Calculated properties

cubic Cs3SF in #221; DFT-PBE; highest Γ-point phonon frequency of the simulation cell: 220.3 cm^-1
monoclinic RuCo2NiSi8 in #10; DFT-PBEsol; density of states within about 0.4 eV of the Fermi energy: 0.359 states/eV per atom